compound  symmetry  system  lab value  functional  remark  result
InAs  -  silicon-for-arsenic substitution, 1 in every 16 substituted  -  HSE06  doubtful  net spin moment of the cell 3 μB
Y2Pt4Al3Ge  P-4m2  neutral vacant yttrium site, 30-atom simulation cell, with respect to the elemental phases  -  r2SCAN+SOC  doubtful: it includes the strain energy of another functional's geometry  formation energy 4.22 eV
MgCd4S2Te3  R3m  (11-20) surface, 8.8 Å film  -  HSE06  -  calculated smallest direct gap 2.341 eV
Sc2Fe3Ir  R-3m  neutral antisite iridium on the iron sublattice, 24 atoms/cell  -  HSE06  -  density of states within about 0.4 eV of the Fermi level 0.318 states/eV per atom; spin polarisation near the Fermi level -6.08 %; net spin moment of the cell 27.38 μB; largest spin moment on one atom 3.127 μB
MgCr2Te4  Fd-3m  neutral vacant chromium site, 28 atoms/cell  -  PBEsol+DMFT  -  largest lasting moment of a d shell in the paramagnet 3.441 μB; largest instantaneous moment of a d shell 3.636 μB
Hf3Zr2V3N8  R3m  carbon-for-nitrogen substitution (site 3 of 8), dopant: C, 12.5%  -  optB88-vdW  doubtful: the cell's symmetry or starting geometry may have kept it from a lower structure  density of states within about 0.4 eV of the Fermi level 0.570 states/eV per atom
Al2PAs  R3  Si substituting for P (site 1 of 2), 1 in 8  -  r2SCAN+rVV10  -  substitution energy 2.19 eV
CaCuW2O8  P-1  -  -  PBEsol+DMFT  -  largest lasting moment of a d shell in the paramagnet 0.890 μB; largest instantaneous moment of a d shell 0.960 μB
TlCl(0 0 1) slab  Fm-3m  film 12.7 angstroms in thickness  -  sX-LDA  doubtful: it includes the strain energy of another functional's geometry  surface energy 0.11 J/m²
MgZrRhCu  F-43m  neutral antisite copper on the magnesium sublattice, 32 atoms/cell  -  r2SCAN  -  density of states within about 0.4 eV of the Fermi level 0.679 states/eV per atom
Hf2SiAsTe2  P-4m2  sheet, 2 layers  -  PBEsol  -  work function 4.72 eV
CuSnBiSe3(0 1 0) slab  P21/m  film 8.1 angstroms in thickness  -  HSE06  -  ionization energy 5.46 eV
ZnGa2SnN4  I-4  -  -  DSH  -  calculated widest gap near the Fermi level 2.252 eV; calculated gap between filled and empty levels 2.252 eV
YNi3Ga2  P6/mmm  calcium-for-yttrium substitution (6-fold site), 1 in every 6 substituted  -  r2SCAN+rVV10  -  substitution energy 0.51 eV
FeZnSn2O6  R3  neutral vacant iron site, 40-atom simulation cell, with respect to the elemental phases  -  WC  doubtful: it includes the strain energy of another functional's geometry  formation energy 0.73 eV
Sc2NiAl4Si2  -  (001)-oriented slab, about 9 Å thick, orientation given in the ordered crystal's axes, with lutetium in place of the outermost scandium  -  HSE06  -  density of states within about 0.2 eV of the Fermi level 0.447 states/eV per atom
RuNi3Cu2  P3m1  -  -  PET-OMat-S (machine-learned potential)  -  shear modulus (Hill average) 83.36 GPa; Young's modulus (Hill average) 218.4 GPa; elastic constant C11 337.6 GPa; elastic constant C12 140.9 GPa; elastic constant C13 111.0 GPa; elastic constant C33 324.6 GPa
HfO2(1 0 0) slab  P42/nmc  film 7.1 angstroms in thickness  HfO2 (phase not stated): electron affinity = 2.5 eV  r2SCAN  -  electron affinity 1.78 eV
MgIrZn  -  (110)-oriented slab, ≈9 Å thick, Mg → Al substitution at the outermost Mg sites  -  HSE06  -  calculated band gap 0.00 eV
HfPdCuGa(1 1 0) slab  F-43m  film 8.8 angstroms in thickness  -  r2SCAN  -  calculated band gap 0.00 eV
Au2AgPd7Sn2  Cm  -  -  r2SCAN  doubtful: it includes the strain energy of another functional's geometry  energy of mixing from AuAg4Sn and AuPd4Sn in the Amm2 structure -17.16 meV/atom
Ba2HfOS3  Immm  -  -  LDA  -  hole mass (harmonic mean over directions) 0.575 m_e
TiPdGe  P31m  -  -  HSE06  -  density of states within about 0.4 eV of the Fermi level 0.346 states/eV per atom
ordered Cd0.2Hg0.8Te(1 0 0) slab  Imm2  film 4.6 angstroms in thickness  -  r2SCAN  -  surface energy 0.14 J/m²
TaNb2Mo3  Pmma  neutral Nb-on-Ta antisite, 24-atom cell  -  optB88-vdW  -  density of states within about 0.4 eV of the Fermi level 0.727 states/eV per atom
CaLa5  P4/mmm  -  -  OFR2  -  density of states within about 0.2 eV of the Fermi level 1.587 states/eV per atom
AgCu5  Amm2  -  -  r2SCAN+D3(BJ)  -  calculated band gap 0.00 eV
SrPd5Bi2(0 0 1) slab  Immm  film 5.7 angstroms in thickness  -  optB86b-vdW  -  work function 4.31 eV
La2RhBi4  P-4m2  neutral vacant bismuth site (site 1 of 3), 28 atoms/cell  -  r2SCAN  -  mean outward shift of the defect site's first shell of neighbours 0.000 Å; largest shift of a host atom 0.195 Å
In4BiSb3S8  R-3m  -  -  MACE-MPA-0 (machine-learned potential)  -  shear modulus (Hill average) 14.73 GPa; Young's modulus (Hill average) 40.83 GPa; elastic constant C11 81.89 GPa; elastic constant C12 45.64 GPa; elastic constant C13 30.48 GPa; elastic constant C33 181.1 GPa
CoSI  C2/m  -  -  rev-vdW-DF2  -  volume 21.4 Å³ per atom
Ca8Pd6CuAg  Fmm2  -  -  LDA  doubtful: it includes the strain energy of another functional's geometry  energy of mixing from Ca4Pd3Cu and Ca4Pd3Ag in the Pmm2 structure 0.861 meV/atom